Calculated properties

[ωB97M-V//ωB97X-D3(BJ)] gaseous SeMe(OSiMe3), name: methyl(trimethylsiloxo)selenium: Se(4p) character of the attached electron's orbital at the anion's equilibrium geometry = 53 %, O(2p) character of the attached electron's orbital at the anion's equilibrium geometry = 38 %, √⟨r²⟩ of the excess-electron orbital at the anion's equilibrium structure = 2.0 Å